Simulation summary

1. diamond cubic Si [Fd-3m], N on Si's site next to Sn on Si's site, charge -1, Cs but nearly C3v symmetry, local vibrational mode: the highest of 2: DFT (r2SCAN) harmonic wavenumber shift Δν for ¹⁵N-for-¹⁴N substitution at the defect's nitrogen atom -17.6 cm⁻¹
2. HfO2 [Pca21], interstitial H next to interstitial O, charge +1, at a 3-fold site of O, C1 symmetry, local vibrational mode: the highest of 4, mainly a stretch of O-H: DFT (r2SCAN) (remark: the structure may be metastable in r2SCAN) harmonic frequency shift on replacing the defect's hydrogen with deuterium -987.0 cm⁻¹, harmonic H/D frequency ratio with the defect's H replaced by D 1.375, Δω_harm (¹⁶O → ¹⁸O at an O site 0.97 Å from the defect H) -11.4 cm⁻¹